First-principles data

SrAg2InS4 (space group I-42m) | r²SCAN | interband ε2 (3 eV) 3.9 | interband ε2 (5 eV) 6.9
Cs2SrZn2S4 (space group C2/m) | r²SCAN+rVV10 | distance to the next valence band 0.09 eV